Computed values

Q: What does HISS give for H_i close to the Ge(001)–HfO2 boundary (0.4 Å into the Ge from interface 2, the lower (001) face of Ge against HfO2, bonded to 1 O at charge +1, bonded to 1 O at charge -1) (remark: one site in one model; shallow levels aren't counted; its depth differs with its charge)?
A: The most stable charge state over the full Ge bandgap is 1 e.

Q: What does DFT-r2SCAN give for a Ge dangling bond (backed by three O) with P in place of the Ge near the interface of GeO2 on Ge(001) (3.6 Å into the amorphous GeO2 from interface 2) (remark: one site in one model; shallow levels aren't counted)?
A: The most stable charge state over the full Ge bandgap is 0.00 e.